| compound | space group | system | functional | remark | result |
|---|---|---|---|---|---|
| Al adatom on the Al-terminated (111) surface of CsCl-type RuAl | - | lowest-energy termination, no surface reconstruction | r²SCAN | not checked against measurements; this ideal face wouldn't be stable in equilibrium; uses lower magnetic states in which it wasn't relaxed | effective formation energy (against the bulk, stoichiometric crystal at 300 °C) -0.20 eV |
| gas-phase reaction Ta(NMe2)5 + SiH4 → TaH(NMe2)4 + SiH3(NMe2) | - | - | ωB97M-V//PBE0-D3(BJ) | not checked against measurements | reaction enthalpy at 298 K 20.0 kJ/mol; Gibbs energy of reaction at 298 K and 1 bar 3 kJ/mol; Gibbs energy of reaction at 500 K and 1 bar -8 kJ/mol; Gibbs energy of reaction at 700 K and 1 bar -18 kJ/mol |
| Ir | Fm-3m | kink in a step parallel to the [011] direction on the (100) facet, from the unreconstructed (11 -2 1) vicinal surface, kink spacing 8.1 Å, terrace width 9.9 Å | GGA-PBEsol | - | lowering of the kink energy by relaxation 77 meV; number of missing neighbours per kink (within 3.25 Å, beyond the straight step's) 1 |
| t-Hf₀.₅Zr₀.₅O₂:Mg (P42/nmc) with 3.12% Mg on the cation sublattice and 1.56% charge-compensating V_O on the O sublattice | - | σ = 0, single SQS configuration, Zr₁₆Hf₁₅MgO₆₃ | LDA | the same calculation in r2SCAN+rVV10 missed its lab check; the cell is held, and may deform if free; functionals disagree widely | mean static permittivity (at fixed strain) 45.2; lowest principal static permittivity (at fixed strain) 20.2; middle principal static permittivity (at fixed strain) 56.9; highest principal static permittivity (at fixed strain) 58.6 |
| V_Ga–H complex near the a-Al₂O₃/a-InGaZnO₄ interface | - | d_int = 2.2 Å (in a-InGaZnO₄, from interface #1) | TASK | one site in one model; one charge is only metastable; the glass itself may hold the carrier; the passivant doesn't stay bonded at the defect; includes a wider rearrangement of the stack; an unsure charge correction; its depth differs with its charge; the same calculation in HSE06 missed its lab check | transition level above valence band of amorphous InGaZnO4 (+4/+3) -0.15 eV; transition level above valence band of amorphous InGaZnO4 (+4/+2) -0.50 eV |
| monoclinic Ga₂O₃ | - | Fe_Ga defect, charge 0, spin 5/2, on the Ga site with 6 O at a mean 2.00 Å, about Cs symmetry, nucleus: O with 3 Ga at 1.86 to 2.07 Å and 1 Fe at 2.12 Å, 2.12 Å from the atom with the most spin, mean of 2 alike | DD-PBE0 on HSE06 geometries | - | isotropic ¹⁷O hyperfine coupling a -9.30 MHz; axial ¹⁷O hyperfine coupling b (A∥ = a + 2b) -2.60 MHz; quadrupole coupling eQVzz/h of ¹⁷O -2.61 MHz; net spin on the atom (in its Voronoi cell) 0.070 electrons |
| gas-phase ion-pair formation e⁻ + ScMe3 → ScMe2⁺ + CH3⁻ + e⁻ | - | - | CCSD(T)//ωB97X-D3(BJ) | not checked against measurements | thermochemical threshold energy at 0 K 9.05 eV |
| isolated neutral Li–C atom pair | - | zero of energy at infinitely separated atoms, lowest electronic state obtained | scalar-relativistic PBE0 | not checked against measurements | interaction energy (1.2 Å apart) 2.396 eV; interaction energy (1.3 Å apart) 0.430 eV; interaction energy (1.4 Å apart) -0.886 eV; interaction energy (1.5 Å apart) -1.736 eV |
| AlN(10-10), with one NH2 on each top Al and one H on each top N | - | band of the antisymmetric N-H stretch of weakly hydrogen-bonded NH2 bonded to Al (6 modes per cell) at the reacting site before the step N-H* + MoO2Cl2 → N-MoO2Cl* + HCl, 0.9 nm² cell | r²SCAN+rVV10 | - | harmonic wavenumber (intensity-weighted mean) 3554 cm-1; harmonic wavenumber with D in place of H 2612 cm-1 |
| Si4O5N2 on Si(001) | - | Si dangling bond (backed by three Si, a centre of the Pb family) near the interface, 0.9 Å into the Si from interface 1, total charge 0, reaction: Si• + HF → Si-F + H | HSE06 | one path at one site in one model; the released atom ends up bonded, not free; an end point may not be fully relaxed; not checked against measurements | energy of the final state relative to the neutral dangling bond alone and HF in the gas 0.13 eV; reaction energy from separated reactants to separated products 0.83 eV |
| H-capped 4H-SiC(000-1) | - | neutral O atom on C's site, A_cell = 0.98 nm² | RPBE//r²SCAN+rVV10 | r2SCAN+rVV10 missed its lab check; includes a rearrangement of the surface | segregation energy from the fifth atomic layer to the third atomic layer (negative if favourable) 0.13 eV |
| hydroxylated α-cristobalite SiO₂(101) (single silanols, 4.9 OH/nm²) | - | C atom (in C4H13N2Zr; bonded to 3 H and N; C-N 1.45 Å; one of 3 alike) of the adsorbed product of the step O-Zr(NMe2)3* → O-ZrH(NMe2)2* + MeN=CH2 (earlier: Zr(NMe2)4 binds at O-H and loses NMe2 as HNMe2), coverage = 0.61/nm2 | HSE06 ΔSCF on r²SCAN+rVV10 geometries | its lab check passed, but had no case like this; the product may have lower forms | core-level C 1s binding energy (from the vacuum level of the adsorbate-free surface, calibrated to one measured line) 290.88 eV |
| gaseous MnI3 | - | name: manganese triiodide | CCSD(T)//ωB97X-D3(BJ) | not checked against measurements; probably a little low, as the bonds to iodine come out too short | vertical electron affinity 3.38 eV |
| clean (100) surface of silicon with buckled dimers in a p(2×2) arrangement | - | one impact of a neutral 15 eV Ar atom, incident along the normal, aimed at a point 0.1 Å from the middle of the widest gap between the top atoms, on a line that passes 2.00 Å from Si 1.4 Å below the top and 0.10 Å from Si 2.7 Å below the top, slab at 0 K, depths below the host's highest atom, negative above it | r²SCAN molecular dynamics | one trajectory, not a mean | kinetic energy of the slab (at 671.7 fs) 4.62 eV |
| gas-phase reaction Pb(OiPr)4 → Pb(OH)(OiPr)3 + propene | - | - | transition-state theory on PBE0-D3(BJ)//ωB97M-V | not checked against measurements | log10 of the high-pressure rate constant in s⁻¹ (200 °C) -12.2; log10 of the high-pressure rate constant in s⁻¹ (300 °C) -7.5; log10 of the high-pressure rate constant in s⁻¹ (400 °C) -4.2 |
| the gas-phase dissociation ZnMe(Me-amd)⁺ → Zn(Me-amd)⁺ + CH3 | - | Me-amd: N,N'-dimethylacetamidinato | ωB97M-V//ωB97X-D3(BJ) | not checked against measurements | dissociation energy at 0 K 2.40 eV |